Calculated properties

DFT (PBE) predicts that Cu substituting for Ni in Co3NiSi8 in Pm-3m (1 in 4) (remark: doubtful) has a density of states within about 0.4 eV of the Fermi energy of 0.265 states/eV per atom. DFT (PBE) gives a neutral Ga vacancy in SrGa2H2 in P-3m1 (30-atom cell) a density of states within about 0.4 eV of the Fermi energy of 0.166 states/eV per atom. PW91 gives rhombohedral ordered LiMg₀.₇₅Cd₀.₂₅ in R3̄m, no. 166 a density of states within about 0.4 eV of the Fermi energy of 0.367 states/eV per atom. revPBE predicts that orthorhombic RuIrCu₆Al₈ in Cmmm, no. 65 has a density of states within about 0.4 eV of the Fermi energy of 0.293 states/eV per atom. PBE+D3(BJ) gives neutral antisite Se on the S sublattice in trigonal HfTiS₂Se₂ in P3̄m1, no. 164 (supercell size: 24 atoms) (remark: doubtful) a density of states within about 0.4 eV of the Fermi energy of 0.245 states/eV per atom. r2SCAN meta-GGA predicts that Sc substituting for Ti in a sheet of TiSe2 (14.3% Sc) has a density of states within about 0.4 eV of the Fermi energy of 0.182 states/eV per atom. DFT (PBE) gives substitutional W on the Ta site (site 2 of 3) in orthorhombic VTa₃Si₄ in Pmm2, no. 25 (8.33% W doping) a density of states within about 0.4 eV of the Fermi energy of 0.447 states/eV per atom. r2SCAN meta-GGA predicts that substitutional P on the C site in tetragonal Si₂CGe in P4̄m2, no. 115 (sublattice concentration 1/8) has a density of states within about 0.4 eV of the Fermi energy of 0.087 states/eV per atom. DFT-LDA gives substitutional Ag on the Pt site in tetragonal Co₃Pt₂Ni₂ in I4/mmm, no. 139 (25% Ag doping) a density of states within about 0.4 eV of the Fermi energy of 1.378 states/eV per atom, a spin polarization ratio near the Fermi energy of -56.06 %, a net μ_spin per cell of 13.34 Bohr magnetons and a maximum local spin moment of 1.751 Bohr magnetons. DFT (PBEsol) gives Zn substituting for Pd (site 1 of 2) in Pd3Ni4Ge4Si in Fmm2 (1 in 6) a density of states within about 0.4 eV of the Fermi energy of 0.457 states/eV per atom. r2SCAN meta-GGA gives As substituting for Ge (site 1 of 3) in Si4Ge3Sn in P3m1 (1 in 12) a density of states within about 0.4 eV of the Fermi energy of 0.157 states/eV per atom. r2SCAN meta-GGA predicts that trigonal Ta₃Nb₂VN₆ in P321, no. 150 has a density of states within about 0.4 eV of the Fermi energy of 0.148 states/eV per atom.